1. wurtzite GaP (space group P6$_{3}$mc), (11-20) slab, 3.8 Å thick film: GGA-PBEsol mean nearest-neighbor separation 2.281 Å, film thickness measured between the outermost atomic centers 2.280 Å, minimum nearest-neighbour distance 2.281 Å
2. Hf4ZrS10 (space group C2/m), sheet, 2 layers: PBE+D3(BJ) mean nearest-neighbor separation 2.544 Å, vertical distance between the top and bottom atoms 8.705 Å, average layer spacing d$_{avg}$ 5.782 Å
3. NaBiSSe (space group R3m), (11-20) slab, 8.2 Å thick film: GGA-PBEsol mean nearest-neighbor separation 2.657 Å, film thickness measured between the outermost atomic centers 6.316 Å, minimum nearest-neighbour distance 2.556 Å
4. alpha-MoB2 (space group P6/mmm), (11-20) surface, 7.6 Å film: r²SCAN mean nearest-neighbor separation 1.941 Å, film thickness measured between the outermost atomic centers 6.169 Å, minimum nearest-neighbour distance 1.687 Å
5. TaWS4 (space group Cm), sheet, 1 layer: PBE+D3(BJ) mean nearest-neighbor separation 2.433 Å, vertical distance between the top and bottom atoms 3.181 Å, unit-cell edge length a 3.234 Å, unit-cell edge length b 11.23 Å
6. GeSc2Se2Te2 (space group Imm2), (010) surface, 8.5 Å film: GGA-PBEsol mean nearest-neighbor separation 2.657 Å, film thickness measured between the outermost atomic centers 6.244 Å, minimum nearest-neighbour distance 2.580 Å
7. Mg$_{3}$Au (space group P6$_{3}$/mmc), (0001) slab, 12.8 Å thick film: GGA-PBE mean nearest-neighbor separation 2.771 Å, film thickness measured between the outermost atomic centers 11.28 Å, minimum nearest-neighbour distance 2.721 Å
8. face-centered cubic La, (001) slab, 10.2 Å thick film: GGA-PBEsol mean nearest-neighbor separation 3.547 Å, film thickness measured between the outermost atomic centers 7.349 Å, minimum nearest-neighbour distance 3.529 Å
9. ordered W$_{0.5}$Mo$_{0.5}$ (space group Imma), (001) slab, 4.4 Å thick film: r²SCAN mean nearest-neighbor separation 2.577 Å, film thickness measured between the outermost atomic centers 2.136 Å, minimum nearest-neighbour distance 2.577 Å
10. PtCoOSe (space group R3m), (11-20) slab, 9.2 Å thick film: GGA-PBEsol mean nearest-neighbor separation 2.001 Å, film thickness measured between the outermost atomic centers 8.291 Å, minimum nearest-neighbour distance 1.782 Å
11. ordered Mg$_{0.75}$Cd$_{0.25}$, (0001) thin film, about 10 Å thick, with palladium in place of the outermost cadmium: GGA-PBE mean nearest-neighbor separation 2.919 Å, vertical distance between the top and bottom atoms 7.701 Å, nearest-neighbor distance between a substituted site and the rest of the film 2.717 Å
12. VTaO$_{4}$ (space group I-4m2), (100) slab, 3.9 Å thick film: GGA-PBEsol mean nearest-neighbor separation 1.893 Å, film thickness measured between the outermost atomic centers 2.651 Å, minimum nearest-neighbour distance 1.818 Å
13. L12 TiZn$_{3}$, (111) slab, 11.1 Å thick film: GGA-PBEsol mean nearest-neighbor separation 2.677 Å, film thickness measured between the outermost atomic centers 8.846 Å, minimum nearest-neighbour distance 2.631 Å
14. AuCu$_{3}$ (space group R-3m), (11-20) slab, 5.4 Å thick film: GGA-PBEsol mean nearest-neighbor separation 2.456 Å, film thickness measured between the outermost atomic centers 4.277 Å, minimum nearest-neighbour distance 2.395 Å
15. Ni$_{2}$AuBi (space group Fm-3m), (110) slab, 6.7 Å thick film: GGA-PBEsol mean nearest-neighbor separation 2.629 Å, film thickness measured between the outermost atomic centers 4.875 Å, minimum nearest-neighbour distance 2.571 Å
16. L11 NiCu (space group R-3m), (11-20) slab, 7.4 Å thick film: GGA-PBEsol mean nearest-neighbor separation 2.397 Å, film thickness measured between the outermost atomic centers 6.143 Å, minimum nearest-neighbour distance 2.343 Å